DFT results

[HSEsol] BiSbSTeSe (Cm) (remark: doubtful: it includes the strain energy of another functional's geometry): energy of mixing from BiSbSTe2 and BiSbSSe2 in the Cm structure = -10.30 meV/atom
[PBEsol] AlBN2 (No. 115), under 2.5 GPa (remark: without LO-TO splitting): top optical phonon = 1072 cm⁻¹
[PBEsol+DMFT] NiCo5Ir2Ge4 (No. 42): largest lasting moment of a d shell in the paramagnet = 0.640 μB, largest instantaneous moment of a d shell = 1.513 μB, mass enhancement of the quasiparticles = 1.808
[r2SCAN+rVV10] PtCoSe4 (No. 10), [010] axis strained uniaxially by +1.5%: longest distance from Co to its first shell of neighbours = 2.394 Å, mean transverse strain = -0.448 %
[PBEsol] LiCs3Br4 (No. 221): energy of formation = -1.7 eV per atom
[MACE-MPA-0 (machine-learned potential)] Ti6RhNi (Pm-3) (remark: without LO-TO splitting): top optical phonon = 251 cm⁻¹
[mBEEF] PdCs2S2 (No. 71): mean electron mass = 1.48 electron masses
[HSE06] LaTi2SnC (P4/mmm): lowest optical phonon at the zone centre (negative if imaginary) = -62.65 cm⁻¹